Computed values

| crystal | space group | system | theory | remark | result |
|---|---|---|---|---|---|
| the reaction ScCp2Cl* + H* → ScCpCl* + CpH* on Al/Sc-terminated Al3Sc(111) | - | - | optB88-vdW//rev-vdW-DF2 | the same calculation in rev-vdW-DF2 missed its lab check; DFT didn't follow the whole path; an earlier saddle may be higher | barrier height from the separately adsorbed reactants 0.79 eV |
| gas-phase reaction ZnH(SMe) → Zn + MeSH | - | - | PBE0-D3(BJ) | not checked against measurements | ΔH‡ (298 K), one step 242.2 kJ/mol; molar entropy of activation for one step at 298 K and 1 bar 3 J/(mol K) |
| CH2CC(ads) → CHCC(ads) + H(ads) on the Ru(10-15) surface | - | - | harmonic transition-state theory on r2SCAN+rVV10//rev-vdW-DF2 | the same calculation in rev-vdW-DF2 missed its lab check on barriers | 200 °C forward rate constant, log10(k/s⁻¹) 5.6; 300 °C forward rate constant, log10(k/s⁻¹) 7.0; 400 °C forward rate constant, log10(k/s⁻¹) 8.0; log10 of the reverse rate constant in s⁻¹ at 300 °C, per site at unit coverages 6.2 |
| the gas-phase dissociative electron attachment e⁻ + Ru(CO)3(NMe3) → Ru(CO)2(NMe3)⁻ + CO | - | - | PBE0-D3(BJ)//ωB97X-D3(BJ) | not checked against measurements | thermodynamic energy threshold E_thr at 0 K 1.22 eV |
| c-indium oxide | - | O vacancy neighboring H at an interstitial site (V_O–H_i), net spin 1 μB at charge +2 and 0 μB at charge +1, in a metastable form at charge +2 | DD-r2SCAN | one charge is never the lowest (negative U); the pair isn't bound at some charges; one vibration describes it poorly; such values missed their lab check | effective vibrational quantum ħΩ at charge +2 along the generalized coordinate Q between charge states +2 and +1 98 meV; effective vibrational quantum ħΩ at charge +1 along the generalized coordinate Q between charge states +2 and +1 55 meV |
| gaseous (diethylamino)silane (SiH3(NEt2)) | - | C atom (bonded to 3 H and C; one of 2 alike), isolated molecule | PBEsol ΔSCF on r2SCAN+rVV10 geometries | - | C 1s XPS binding energy on the vacuum scale with single-line experimental calibration 290.51 eV; C 1s binding energy shift relative to C bonded to 4 H in gas-phase CH4 -0.33 eV |
| the reaction O3* → O2* + O* on Ir(111) precovered with 5.8 O per nm² | - | 1.03 nm² cell | harmonic transition-state theory on r2SCAN+rVV10//rev-vdW-DF2 | the same calculation in rev-vdW-DF2 missed its lab check on clean surfaces' barriers; no saddle was found on the path | log10 of the reverse rate constant in s⁻¹ at 300 °C, per site at unit coverages -2.7; log10 γ (reaction probability per gas-phase collision with the surface, no blocking by the layer, 300 °C) 0.0 |
| gas-phase electron–GaClI collision process yielding the GaCl⁺ fragment ion, a neutral I atom and 2 free electrons | - | - | r2SCAN-D4//ωB97X-D3(BJ) | not checked against measurements | thermodynamic energy threshold E_thr at 0 K 10.96 eV |
| interstitial H in non-crystalline In-Zn oxide of metal ratio In:Zn = 1:2 | - | 156-atom sample no. 2 | DD-PBE0 + transition-state theory with r2SCAN prefactors | a learned potential made the glass; the activation energy is too high, to judge by measurements; corrected for the glass's own relaxation | activation energy of the defect's diffusivity at charge +1, 100 to 400 °C 1.34 eV; log10 of the Arrhenius prefactor of the diffusivity in cm²/s for charge +1 between 100 and 400 °C -1.3 |
| α-cristobalite SiO2(101) with a single-silanol density of 4.9 nm⁻² | - | band of the O-H stretch of OH bonded to Si (3 modes per cell) at the reacting site before the step O-H* + Hf(OMe)4 → O-Hf(OMe)3* + MeOH, 1.6 nm² cell | r2SCAN+rVV10 | not checked against measurements | absolute IR intensity A per cell (E-field perpendicular to the surface) 12 km/mol |
| aqueous-phase [Ti(OH)(H2O)5]3+ | - | octahedral, singlet | B3LYP-D4/C-PCM with no outer waters | - | max. harmonic vib. freq. 3791 1/cm |
| amorphous In-Ga-Zn oxide (In:Ga:Zn = 5:1:3) | - | O atom (bonded to 4 In; 2.63 Å from the defect) at interstitial H (charge -1; as H on metal; nearest metals In at 1.8 Å, In at 2.3 Å, In at 2.4 Å, Zn at 2.7 Å and In at 3.4 Å) | LAK on r2SCAN geometries | such values missed their lab check; a learned potential made the glass; usually not the lowest form at this charge; includes a lasting rearrangement of the glass | ¹⁷O quadrupolar coupling constant C_Q -1.18 MHz |
| outward diffusion of H at the Al/Ir-terminated IrAl(110) surface | - | the most weakly bound atom of an adsorbed layer of 9.8 H atoms/nm² (5 per cell), with the others left on the surface, from its most stable site 2.15 to 4.3 Å deep to that up to 2.15 Å deep, no tunneling | RPBE + harmonic transition-state theory on rescaled rev-vdW-DF2 geometries and vibrations | not checked against measurements | lg(k/s⁻¹) at 200 °C 10.4; lg(k/s⁻¹) at 300 °C 10.9; lg(k/s⁻¹) at 400 °C 11.2 |
| grain-boundary Al in fcc Cu (Σ9 asymmetric tilt, planes (111)/(-1-15), axis [1-10]) | - | substituting for Cu 1.2 Å from the boundary plane, one solute atom per 1.00 nm² | r2SCAN meta-GGA | this method missed its lab check | E_seg relative to a substitutional site in bulk Cu (negative if bound) -0.03 eV |
| wurtzite AlN with Hf on 4.17% of the cation sites and C on 4.17% of the anion sites | - | stress-free, one quasi-random Al46Hf2C2N46 cell | r2SCAN+rVV10 | - | mean Z*_⊥(C), perpendicular to c -2.43 e; mean c-axis Born effective charge of C -3.26 e |
| (Mg_Al, O_N) defect pair at the 180° domain wall parallel to (11-20) in hexagonal wurtzite AlN | - | the armchair inversion boundary, charge 0, defect at (0.333, 0.667, 0) and (0.333, 0.667, -0.5) of the non-polar parent's cell, one defect per 107 Å² of wall | PBEsol on r2SCAN+rVV10 geometries | not checked against measurements | defect–domain-wall binding energy (positive = attractive) 0.080 eV; absolute energy difference between the two domains 0.480 eV |
| surface reaction RuF5* + Al* → RuF4* + AlF* on the Al-terminated RuAl(100) surface | - | - | RPBE//rev-vdW-DF2 | the saddle is only one stage's, and another may be higher; DFT didn't follow the whole path | barrier height from the separately adsorbed reactants 0.49 eV |
| parallel-stacked bilayer WS2 in AbA BcB registry | - | under a vertical pressure of 4 GPa, sites lettered from the bottom, anions in capitals | HSE06 on r2SCAN+rVV10 geometries | not checked against measurements | E_v(Γ) vs. top-surface vacuum level -5.529 eV; layer-resolved VBM weight (layer 1, numbered bottom to top) 46 %; layer-resolved VBM weight (layer 2, numbered bottom to top) 54 %; E_C(K) − E_vac,top -3.953 eV; proportion of the conduction-band-edge state localised in layer 1 from the bottom 100 %; proportion of the conduction-band-edge state localised in layer 2 from the bottom 0.00 % |
| CaSn3 | Pm-3m, no. 221 | r2SCAN structure | DFT (PBEsol) | the lattice has imaginary phonons at 295 K in one or more functionals | G/A (ballistic) across (001) 0.346 ×10¹⁵ S/m²; G/A (ballistic) across (110) 0.360 ×10¹⁵ S/m²; G/A (ballistic) across (111) 0.361 ×10¹⁵ S/m² |
| Zn solute at the Σ9 (114)[1-10] STGB in bcc Mo | - | 1.19 solute atoms per nm² | RPBE | the same calculation in r2SCAN missed its lab check | energy change on moving the solute from its most stable bulk Mo site to the most stable segregation site (negative if bound) -0.56 eV |
| Pd adatom on freestanding pristine 1H-MoS2 monolayer, biaxially stretched by 4% | - | where it lands, in a periodic sheet of 81 atoms | HSE06+rVV10 on r2SCAN+rVV10 geometries | - | highest occupied level relative to vacuum on the atom side -5.97 eV; LUMO energy relative to the vacuum level on the atom's side -4.79 eV |
| (10-14) surface of CoCl2 | - | reaction Co* + Cl* + HI(g) → CoI* + HCl(g) at a top Co atom (originally bonded to 5 Cl), 1.49 nm² cell | rev-vdW-DF2//r2SCAN+rVV10 | not checked against measurements | reaction energy of ligand uptake -0.22 eV |
| monoclinic hafnium oxide | P21/c, no. 14 | P atom occupying an O lattice site (PO), on the O site with 3 Hf neighbours at a mean 2.08 Å, net spin 0 μB at charge +7 and 1 μB at charge +6 | r2SCAN meta-GGA | it has rearranged away from the named sites; one charge is never the lowest (negative U); an unsure charge correction; such barriers missed their lab check, and real ones can be far lower | ΔE_b for e⁻ capture (Marcus), initial charge state +7 0.06 eV |
| clean TiN(100) surface | - | reaction Mo(PhEt)2 → Mo(PhEt)* + PhEt* (Mo(PhEt)2 = bis(ethylbenzene)molybdenum) at a full inhibitor layer of pyridine (bound by pyridine → C5H4N* + ½ H2; 4.5 per nm²), less one molecule per cell,, 1.78 nm² cell, gas at 10 Pa | transition-state theory on rev-vdW-DF2//r2SCAN+rVV10 | not checked against measurements; from a constrained structure, not a true saddle; with estimated vibrations | log10 of the surface reaction rate constant relative to the adsorbed state, k in s⁻¹, T = 250 °C -37.9 |
| bare wurtzite ZnO(10-10) | - | ordered monolayer of the thiol C18H38S (R-SH → RS* + H*, R = octadecyl, H* on a surface anion), 2.98 molecules per nm², 1 per cell | BEEF-vdW on rev-vdW-DF2 geometries | this kind of calculation missed its lab check; such changes were mostly too negative | surface-dipole contribution to the work function change on coating (vacuum-level step, no band bending) -1.09 eV |
| polar Pca2₁ phase of Hf0.5Zr0.5O2 with 12.5 cat.% Ti | - | (001) film at 0% biaxial strain, one quasi-random Hf14Zr14Ti4O64 cell, single domain, axis 1 the long one and 3 along the polarization as counted from fluorite | DFT (PBEsol) | not checked against measurements | piezoelectric charge constant d33,f of a clamped film, perpendicular to the film plane -6.03 pm/V |
| HfO2 on In2O3 (both amorphous) | - | O atom (bonded to 3 In at 2.07 to 2.34 Å and 1 Hf at 2.23 Å; 0.9 Å into the amorphous In2O3 from the interface) in a stack | HSE06 ΔSCF | atoms' shifts narrowly missed their lab check; one small model of the interface | O 1s BE shift (reference: mean peak position inside the amorphous In2O3 film) 0.06 eV |
| a shorted capacitor of wurtzite AlN (0001) between N-ended WN(0001) electrodes | - | 8 cation planes thick, NiAs-type WN strained to fit the film, abrupt single-domain model, at the interface that the polarization points away from | r2SCAN+rVV10 | not checked against measurements; an electrode reconstructed | d_int (last cation plane of the film to first plane of the electrode) 2.08 angstrom; interface-plane rumpling on the electrode side 0.17 angstrom; areal charge density σ of the nearer electrode half from Bader analysis -2.60 e/nm²; average net Bader charge of the outermost N in the film -1.66 e; max. height of film N above the film's terminating cation layer 0.65 angstrom |
| O at the (10-12)[1-210] symmetric tilt grain boundary of hcp Ti | - | most stable interstitial site, one solute atom per 0.81 nm² | r2SCAN meta-GGA | this method missed its lab check; the host has moments that may be an artifact | solute trapping energy relative to an interstitial site in bulk Ti, negative if trapped -0.10 eV |
| amorphous phase of In-Ga-Zn-O with 2:1:1 cation stoichiometry | - | O atom (bonded to 3 In and 1 Ga; 2.92 Å from the defect) at interstitial H (charge -1; as a hydroxyl; nearest metals Zn at 2.3 Å, In at 2.6 Å, In at 2.7 Å, In at 3.0 Å and In at 3.0 Å) | r2SCAN meta-GGA | such values missed their lab check; a learned potential made the glass; it may ionize in a larger cell; metals trap two of the electrons, and in HSE06 such forms are almost never as stable as charge +1 | ¹⁷O quadrupolar coupling constant C_Q -2.22 MHz; electric-field-gradient (EFG) asymmetry η 0.53 |
| gaseous Cu(OH)(dmap) | - | name: (1-dimethylamino-2-propoxo)(hydroxo)copper | r2SCAN-D4//ωB97X-D3(BJ) | not checked against measurements; a ground state's spin is unsure; the ion is at best metastable | adiabatic ionization energy 7.82 eV |
| pseudomorphic Re/Pd(100) | - | - | rev-vdW-DF2 | the same calculation in r2SCAN+rVV10 missed its lab check on wetting; the program warned about an electronic state | ΔE_f (ML 3) per atom vs. unstrained bulk metal 0.05 eV |